Simulation summary

transition-state theory on r2SCAN+rVV10 gives benzoic acid adsorbed on bare W(110) slab (10 Pa gas pressure, 1.13 nm² cell) a log₁₀ of the equilibrium fractional surface coverage of the undissociated molecule at 250 °C, reactions excluded of 0.0.
transition-state theory on ωB97M-V//r2SCAN+rVV10 gives tetrakis(dimethylamido)hafnium adsorbed on a full inhibitor layer of trimethoxy(propyl)silane (bound by Si(nPr)(OMe)3 + H* → SiC5H13O2* + CH4O; 2.8 per nm²) on amorphous SiO2 with 4.1 OH per nm² (1.45 nm² cell, gas at 10 Pa) (remark: not checked against measurements; one patch of a glass that a learned potential made; the slab has a lower form; with estimated vibrations) a log₁₀ of the equilibrium fractional surface coverage of the undissociated molecule at 250 °C, reactions excluded of -8.7.
transition-state theory on optB88-vdW//r2SCAN+rVV10 predicts that MoO2Cl2 adsorbed on a full inhibitor layer of ethanol (bound by EtOH → C2H5O* + ½ H2; 5.7 per nm²), less one molecule per cell, on bare Ru(0001) (1.57 nm² cell, gas at 10 Pa) (remark: not checked against measurements; it binds more strongly between the inhibitors; the adsorbed precursor is ionized, so this holds only at about one per cell; with estimated vibrations) has a log₁₀ of the equilibrium fractional surface coverage of the undissociated molecule at 400 °C, reactions excluded of -7.7.
transition-state theory on HSE06-D3(BJ)//r2SCAN+rVV10 gives acetylacetone (enol) adsorbed on a-Si₃N₄ with 4.3 NH₂/nm² and 4.3 NH/nm² (10 Pa gas pressure, 1.16 nm² cell) (remark: not checked against measurements; one patch of a glass that a learned potential made; the slab has a lower form) a log₁₀ of the equilibrium fractional surface coverage of the undissociated molecule at 250 °C, reactions excluded of -6.8.
transition-state theory on optB88-vdW//r2SCAN+rVV10 predicts that dichlorobis(cyclopentadienyl)hafnium adsorbed on a full inhibitor layer of acetic acid (bound by AcOH → C2H3O2* + ½ H2; 6.7 per nm²), less one molecule per cell, on bare Cu(111) slab (10 Pa gas pressure, 1.48 nm² cell) (remark: not checked against measurements; the inhibitors move aside, over an unknown barrier; with estimated vibrations) has a log₁₀ of the equilibrium fractional surface coverage of the undissociated molecule at 250 °C, reactions excluded of -7.2.
transition-state theory on HSE06-D3(BJ)//r2SCAN+rVV10 gives bis(ethylcyclopentadienyl)ruthenium adsorbed on a full inhibitor layer of ethanol (bound by EtOH + OH* → C2H5O* + H2O; 4.1 per nm²) on amorphous TiO₂ film surface with an areal OH density of 4.1/nm² (10 Pa gas pressure, 1.46 nm² cell) (remark: not checked against measurements; one patch of a glass that a learned potential made; with estimated vibrations) a log₁₀ of the equilibrium fractional surface coverage of the undissociated molecule at 250 °C, reactions excluded of -6.9.
transition-state theory on rev-vdW-DF2//r2SCAN+rVV10 gives GaCl3 adsorbed on a full inhibitor layer of (dimethylamino)trimethylsilane (bound by SiMe3(NMe2) → SiC5H14N* + ½ H2; 2.0 per nm²) on bare Mo(110) slab (10 Pa gas pressure, 1.54 nm² cell) (remark: not checked against measurements; with estimated vibrations) a log₁₀ of the equilibrium fractional surface coverage of the undissociated molecule at 250 °C, reactions excluded of 0.0.
transition-state theory on optB88-vdW//r2SCAN+rVV10 predicts that trimethoxy(propyl)silane adsorbed on amorphous HfO₂ film surface with an areal OH density of 6.7/nm² (10 Pa gas pressure, 1.19 nm² cell) (remark: not checked against measurements; one patch of a glass that a learned potential made) has a log₁₀ of the equilibrium fractional surface coverage of the undissociated molecule at 250 °C, reactions excluded of -2.4.